Calculations on a neutral O monovacancy (site 1 of 2) in C₄O₃Zr₈ (C2/m) (30-atom cell, from the pure elements) with r2SCAN yield a defect formation energy of 5.2 eV.
Calculations on PtZn7 (Fm-3m) with OFR2 yield a formation energy per atom of -0.2 eV atom⁻¹.
With PBEsol, we obtain for BaSbTl (P6₃mc) an average volume per atom of 37 Å³ per atom.
With HSE06, we obtain for substitutional Sn on the Cu site in chalcopyrite copper gallium telluride (1 in 8) an energy of substitution of 2.6 eV.
With r2SCAN, we obtain for a (112̄0)-oriented slab of Ca₂CuMg₂ (about 8 Å thick (on the ordered crystal's own axes), with Ba for the outermost Ca) (remark: doubtful) a density of states N(E) averaged over approximately EF ± 0.2 eV of 0.777 states/eV per atom.
Calculations on substitutional Ti on the Ta site in CuTa₂O₆ (copper(II) tantalate) (Imm2) (1 in 8) with r²SCAN+rVV10 (remark: doubtful: it includes the strain energy of another functional's geometry) yield an energy of substitution of 1.7 eV.
With LDA, we obtain for a neutral Y-on-In antisite (site 2 of 3) in YSc4In3N8 (Pm) (32-atom cell, from the pure elements) (remark: doubtful: it includes the strain energy of another functional's geometry) a defect formation energy of -4.3 eV.
Calculations on Fe₂SnU₂(100) (P4/mbm) (10.8 Å film) with HSE06 yield a vacuum work function of 3.4 eV.